Sc–La pair (neutral atoms, isolated), lowest-lying state found, measured from the free-atom dissociation limit by scalar-relativistic Hartree-Fock (remark: not checked against measurements) → interaction energy (2.2 Å apart) 2.837 eV, interaction energy (2.4 Å apart) 1.569 eV
gas-phase reaction Ta(OMe)5 + H2S → Ta(OMe)4(SH) + MeOH by transition-state theory on ωB97M(2)//PBE0-D3(BJ) (remark: not checked against measurements; the saddle lies below the separated products; the barrier from the reactants' complex may be much higher) → log10 of the rate per molecule in s⁻¹ under 100 Pa of the co-reactant (200 °C) 1.0, log10 of the rate per molecule in s⁻¹ under 100 Pa of the co-reactant (300 °C) 1.2, log10 of the rate per molecule in s⁻¹ under 100 Pa of the co-reactant (400 °C) 1.3
loss of one H atom from adsorbed CH3C(C)C to the Ni(111) surface, leaving CH2C(C)C* and H* by rev-vdW-DF2 → C-H distance in the transition state (breaking bond) 1.55 Å, magnitude of the transition state's imaginary frequency (rigid slab) 949 cm-1, net Bader charge on the adsorbate in the transition state -0.95 e, zero-point correction to the forward barrier -0.16 eV
OH-terminated amorphous HfO2 (6.7 OH nm⁻²), Si atom (bonded to H and 3 C) of intact adsorbed SiHMe3, surface concentration Γ = 0.84 nm⁻² by r²SCAN+rVV10 (remark: one small patch, and a learned potential made the glass) → bond length Si-H 1.50 Å, shortest bond length Si-C 1.86 Å, longest bond length Si-C 1.87 Å, height above the adsorbate-free surface's top heavy atom -0.2 Å
HfO2:Ti (Pca2₁, Ti on 6.25% of cation sites), epitaxial constraint: polar phase (111), biaxial strain 0%, orientation of lowest energy for this phase, 1 SQS, Hf30Ti2O64 by DFT-r2SCAN (remark: not checked against measurements) → energy relative to the polar Pca21 film 0.0 meV per formula unit
amorphous oxide of Ga and Zn in the atomic ratio 1:5, O atom (bonded to 4 Zn at 1.92 to 2.20 Å), defect-free, melt-quenched sample 2 by HSE06 on r²SCAN geometries (remark: such values missed their lab check; a learned potential made the glass) → quadrupole coupling C_Q of ¹⁷O -2.80 MHz
tetragonal BaTiO3 (space group P4mm, no. 99), tetragonal perovskite structure, in tension along [001], other stresses relaxed by DFT-r2SCAN (remark: in r2SCAN the structure is unstable, or nearly so, even before it's strained; on a k-mesh that may miss the band edges) → calculated band gap (at 0% tensile strain) 2.22 eV, calculated band gap (at 1% tensile strain) 2.22 eV, calculated band gap (at 2.5% tensile strain) 2.23 eV, calculated band gap (at 5% tensile strain) 2.24 eV, calculated band gap (at 7.5% tensile strain) 2.24 eV, calculated band gap (at 8.1% tensile strain) 2.25 eV
InAl7N8 (space group Cm), Gd on Al's site, an ordered alloy, on the 2a site with 4 N neighbours at a mean 1.91 Å by DD-RSH-CAM → emission width at 300 K (electron capture at charge +1) 0.52 eV
the reaction Ru(chd)(CO)3* → Ru(chd)(CO)2* + CO* on Ru(0001), chd: 1,3-cyclohexadiene by optB88-vdW//rev-vdW-DF2 (remark: the same calculation in rev-vdW-DF2 missed its lab check) → activation barrier from the adsorbed reactant 0.11 eV, energy of the transition state relative to the gas-phase reactant -3.34 eV
amorphous multicomponent oxide with In, Ga and Zn cations in a mole ratio of 1:3:6, Zn atom (bonded to 4 O; to 5 O without the defect; 2.38 Å from the defect) at an O vacancy holding two H (charge +2; as one H on metal and a hydroxyl; the missing O was bonded to 1 Ga and 3 Zn; nearest metals Ga at 1.7 Å, Zn at 2.0 Å, Zn at 2.1 Å, Zn at 2.4 Å and Ga at 3.3 Å) by DFT-r2SCAN (remark: not checked against measurements; a learned potential made the glass; includes a lasting rearrangement of the glass; without the cell's charged background, about 0.2 eV higher per unit of positive charge; with the core hole its sign may differ) → initial-state Zn 1s binding-energy shift (relative to its element's mean in the defect-free film) 0.60 eV, initial-state Zn 1s binding-energy shift (relative to the same atom without the defect) 0.22 eV
RhH(PF3) → Rh(PF3) + H (gas phase) by r²SCAN-D4//ωB97X-D3(BJ) (remark: not checked against measurements) → bond dissociation energy at 0 K 2.88 eV
additional ruthenium atom in the amorphous TiSi matrix, largest-void insertion with ionic relaxation, mean of the per-site values by DFT-r2SCAN (remark: a learned potential made the glass) → Bader charge of Ru (at the easiest hop's saddle) -1.37 e, Bader volume of Ru (at the easiest hop's saddle) 20.3 Å³, magnetic moment of Ru (at the easiest hop's saddle) 0.0 μB, distance from Ru to its nearest atom (at the easiest hop's saddle) 2.30 Å
an isolated pair of neutral S and Ti atoms, lowest electronic state found, classical scattering by the repulsive part of the potential, by centre-of-mass energy by scalar-relativistic CCSD(T) (remark: not checked against measurements) → momentum-transfer cross section (at 100 eV) 3.21 Å², momentum-transfer cross section (at 300 eV) 1.91 Å², momentum-transfer cross section (at 1000 eV) 0.886 Å², momentum-transfer cross section (at 3000 eV) 0.391 Å²
amorphous oxide of In and Zn in the atomic ratio 1:5, Zn atom (bonded to 3 O; 1.66 Å from the defect) at an O vacancy (charge 0; the missing O was bonded to 1 In and 4 Zn; nearest metals Zn at 1.7 Å, Zn at 1.7 Å, In at 2.3 Å, Zn at 2.3 Å and Zn at 2.4 Å) by DFT-r2SCAN (remark: not checked against measurements; a learned potential made the glass; it may ionize in a larger cell; with the core hole its sign may differ) → initial-state Zn 1s binding-energy shift (relative to its element's mean in the defect-free film) 0.86 eV, initial-state Zn 1s binding-energy shift (relative to the same atom without the defect) -0.17 eV
protolytic equilibrium [PO(OH)3] ⇌ [PO2(OH)2]⁻ + H⁺ in aqueous medium by PBE0-D3(BJ)/SMD//B3LYP-D4 with no outer waters and a literature proton hydration energy (remark: the same calculation in ωB97M-V/SMD missed its lab check; the method's mean absolute error on like measurements is 4.1 log units) → pKa at 25 °C 2.0
a-Al2O3-coated a-InGa3Zn2O8, O atom (bonded to 3 Al at 1.77 to 1.87 Å; 2.4 Å from the defect's centre; 5.3 Å into the amorphous Al2O3 from the interface) at an O vacancy (charge 0; 5.2 Å into the amorphous Al2O3 from the interface) in a stack by PBEsol ΔSCF on HSE06 geometries (remark: atoms' shifts narrowly missed their lab check; one small model of the interface) → core-level O 1s binding-energy shift (relative to the same atom without the defect) -0.02 eV, initial-state part of the O 1s shift (relative to the same atom without the defect) 0.35 eV, final-state (screening) part of the O 1s shift (relative to the same atom without the defect) -0.37 eV